Computed values

## ZnTe(110)/Mg interface
r2SCAN results
interfacial energy γ: -0.233 J m-2

## GaAs(001)/Y interface
r2SCAN results
interfacial energy γ: -3.67 J m-2

## Ga<sub>2</sub>AsP(001)/NiSi interface
r2SCAN results
interfacial energy γ: 1.43 J m-2

## AlSb(110)/WSi<sub>2</sub> interface
r2SCAN results
interfacial energy γ: 1.84 J m-2

## Si(001)/PtGe<sub>2</sub> interface
r2SCAN results
interfacial energy γ: 0.454 J m-2

## Hf on AlGaAs2(110)
r2SCAN results
interfacial energy γ: -0.368 J m-2

## InP(001)/NbB<sub>2</sub> interface
r2SCAN results
interfacial energy γ: 1.15 J m-2

## BeTe(001)/Yb interface
r2SCAN results
interfacial energy γ: -2.12 J m-2